Calculated properties

formula; space group; system; method; principal component of A(¹⁷O) with the smallest absolute value [MHz]; oxygen-17 hyperfine interaction tensor eigenvalue with the middle absolute value [MHz]; ¹⁷O HFC principal value A_ii (greatest in magnitude) [MHz]; core contribution to the ¹⁷O Fermi contact term [MHz]
monoclinic HfO2; P21/c; Tc on Hf's site, charge -2, spin 1/2, about C1 symmetry, nucleus: O with 3 Hf at 2.10 to 2.19 Å and 1 Tc at 2.33 Å, 2.33 Å from the atom with the most spin; hybrid DFT (HSE06); -6.57; -6.95; -11.7; 0.33